excess Ru atom in non-crystalline Sc₂O₃, charge state q = +1, electron chemical potential at midgap, average over the cells' most stable sites / r²SCAN+rVV10 on r²SCAN geometries (remark: not checked against measurements; a learned potential made the glass) / heat of solution relative to bulk Ru 2.60 eV / dissolution energy with respect to a free Ru atom -4.07 eV
TiSi (Pnma), Sb_{Si} defect, chemical potentials bounded by the elemental phases or spontaneous vacancy formation, competing compounds not considered / PBEsol on r²SCAN geometries (remark: not checked against measurements) / Sb impurity formation energy in the Ti-rich limit, referenced to bulk Sb 0.21 eV / Sb impurity formation energy in the Si-rich limit, referenced to bulk Sb 1.92 eV